DFT results

Within PBE, AgInBi₂ in Immm is found to have a formation enthalpy of 0.10 eV atom⁻¹.
GaBP₂ in P4̄m2 was studied in MACE-MPA-0 (machine-learned potential), where its formation enthalpy equals -0.18 eV atom⁻¹.
InGaAl₂O₆ in Cm was studied in PW91 (remark: doubtful: it includes the strain energy of another functional's geometry), where its formation enthalpy equals -2.24 eV atom⁻¹.
Within SevenNet-0 (machine-learned potential), ScNbInC in P6₃mc is found to have a formation enthalpy of -0.60 eV atom⁻¹.
TaTi₂C₂Si in P3m1 was studied in r²SCAN, where its formation enthalpy equals -0.88 eV atom⁻¹.
Within PET-OMat-S (machine-learned potential), Ti₂Ru₄NiAl₃ in P4mm is found to have a formation enthalpy of -0.70 eV atom⁻¹.
Within PBE, half-Heusler CdCuSb is found to have a formation enthalpy of -0.01 eV atom⁻¹.
Within PBEsol, Cd₂SSe in R3̄m is found to have a formation enthalpy of -0.49 eV atom⁻¹.
Within PET-OMat-S (machine-learned potential), In₄AuSb₅ in Cm is found to have a formation enthalpy of -0.04 eV atom⁻¹.
ZrOSe in F4̄3m was studied in r²SCAN, where its formation enthalpy equals -1.70 eV atom⁻¹.
Within PBE, CuSn₃O₄ in P4/mmm is found to have a formation enthalpy of -0.79 eV atom⁻¹.
Within vdW-DF2, InB7N8 in P-6m2 (remark: doubtful: it includes the strain energy of another functional's geometry) is found to have a formation enthalpy of -0.02 eV atom⁻¹.